DFT results

r2SCAN run on AgZr₂Lu₂ (space group I4/mmm) finished: formation energy from the elements = -0.08 eV/atom